Calculated properties

| crystal | case | functional | N-Si distance at the transition state (a bond that the reaction forms) [Å] | H-Si distance at the transition state (a bond that the reaction forms) [Å] | N-H distance at the transition state (a bond that the reaction breaks) [Å] | lower bound on the transition state's imaginary frequency [cm-1] |
|---|---|---|---|---|---|---|
| otherwise H-covered 3C-SiC(001)-2×1 | reaction NH3(g) → NH2* + H* (dissociative adsorption) at the two atoms of one dimer (bare Si and bare Si), 1.52 nm² cell | r2SCAN+rVV10 | 1.84 | 1.90 | 1.39 | 1414 |